Computed values

Within r2SCAN+rVV10, the band of the bend of CH bonded to two C (the 3rd highest in wavenumber of 9 such; 2 modes per cell) at the reacting site after the step Si-H* + SiPh(OMe)3 → Si-SiPh(OMe)2* + MeOH on Si(100)-(2×1):H with one H bonded to each Si of every dimer (1.2 nm² per periodic cell) (remark: not checked against measurements; the product may have lower forms) is found to have an infrared band strength per cell for out-of-plane polarisation of 0.2 km/mol.

The band of the bend of OH bonded to Si (the 2nd highest in wavenumber of 6 such; one mode per cell) at the reacting site before the step Si-O-H* + HfCl4 → Si-O-HfCl3* + HCl (earlier: SiCl4 binds at O-H and loses Cl as HCl, then H2O replaces the grafted group's Cl with OH, releasing HCl (three times)) on alpha-cristobalite SiO2 (101) surface carrying 4.9 × 10¹⁴ single silanols/cm² (1.6 nm² per periodic cell) was studied in r2SCAN+rVV10 (remark: not checked against measurements), where its infrared band strength per cell for out-of-plane polarisation equals 20 km/mol.